Calculated properties

Compound & Symmetry & System & Method & Remark & Largest displacement magnitude among host-lattice atoms [angstrom] \\
\hline
NiBi₂O₆ & No. 58 & neutral Niᵢ defect, supercell size: 36 atoms & r2SCAN & doubtful & 0.436 \\
K3AuSn4 & Pmmn & neutral He interstitial, 32-atom cell & r2SCAN & - & 0.787 \\
CdAs₂ & No. 92 & neutral Hᵢ defect, supercell size: 24 atoms & r2SCAN & - & 0.634 \\
YCo₃Cu₂ & No. 191 & neutral Bᵢ defect, supercell size: 36 atoms & r2SCAN & - & 0.323 \\